First-principles data

Task: estimate the r2SCAN result for orthorhombic Ba4AsS2 (space group Cmcm).
Answer: theoretical density 4.40 g/cm³, energy relative to competing phases 57 meV per atom, cohesive energy of the solid 4.23 eV per atom and density of states at the Fermi energy 0.08 per eV per atom

Q: What does r2SCAN give for ScCo4Ge6 (space group I-42m)?
A: The theoretical density is 7.40 g/cm³, the energy relative to competing phases is 14 meV per atom, the cohesive energy of the solid is 4.44 eV per atom and the density of states at the Fermi energy is 0.46 per eV per atom.

Q: What does r2SCAN give for rhombohedral Hf2Mn3Ir (space group R-3m)?
A: The theoretical density is 12.40 g/cm³, the energy relative to competing phases is -43 meV per atom, the cohesive energy of the solid is 5.41 eV per atom and the density of states at the Fermi energy is 0.72 per eV per atom.

Q: What does r2SCAN give for tetragonal Ba2Cu6P5 (space group I4/mmm)?
A: The theoretical density is 5.77 g/cm³, the energy relative to competing phases is 30 meV per atom, the cohesive energy of the solid is 3.94 eV per atom and the density of states at the Fermi energy is 0.45 per eV per atom.

Task: estimate the r2SCAN result for cubic Cs2CeCl6 (space group Fm-3m).
Answer: theoretical density 3.35 g/cm³, energy relative to competing phases 5 meV per atom and cohesive energy of the solid 3.82 eV per atom

Task: estimate the r2SCAN result for ScSn2 (space group I41/amd).
Answer: theoretical density 6.64 g/cm³, energy relative to competing phases -10 meV per atom, cohesive energy of the solid 3.99 eV per atom and density of states at the Fermi energy 0.47 per eV per atom

Q: What does r2SCAN give for hexagonal Ti6BAs2 (space group P-62m)?
A: The theoretical density is 5.59 g/cm³, the energy relative to competing phases is -45 meV per atom, the cohesive energy of the solid is 5.33 eV per atom and the density of states at the Fermi energy is 0.35 per eV per atom.

Q: What does r2SCAN+rVV10 give for trigonal BaCa2Sb2 (space group P-3m1)?
A: The theoretical density is 3.98 g/cm³, the energy relative to competing phases is -34 meV per atom and the cohesive energy of the solid is 3.73 eV per atom.